{"compound": "platinum cobaltate (CoPtO2)", "space_group": "R-3m, rhombohedral", "method": "PBEsol + Boltzmann transport", "remark": "the same calculation in r2SCAN missed its lab check; may not be converged", "phonon-limited resistivity at 373 K (along a) [μΩ cm]": 3.29, "phonon-limited resistivity at 373 K (along c) [μΩ cm]": 1840, "phonon-limited resistivity at 373 K (averaged over directions) [μΩ cm]": 4.93}
{"compound": "Nb3B4", "space_group": "Immm, orthorhombic", "method": "r2SCAN + spin-orbit coupling + Boltzmann transport", "remark": "the same calculation in r2SCAN missed its lab check", "phonon-limited resistivity at 373 K (along a) [μΩ cm]": 11.1, "phonon-limited resistivity at 373 K (along b) [μΩ cm]": 14.6, "phonon-limited resistivity at 373 K (along c) [μΩ cm]": 15.9, "phonon-limited resistivity at 373 K (averaged over directions) [μΩ cm]": 13.5}
{"compound": "LuCu2", "space_group": "Imma, orthorhombic", "method": "r2SCAN + spin-orbit coupling + Boltzmann transport", "remark": "the same calculation in r2SCAN missed its lab check", "phonon-limited resistivity at 373 K (along a) [μΩ cm]": 17.0, "phonon-limited resistivity at 373 K (along b) [μΩ cm]": 28.5, "phonon-limited resistivity at 373 K (along c) [μΩ cm]": 36.1, "phonon-limited resistivity at 373 K (averaged over directions) [μΩ cm]": 24.6}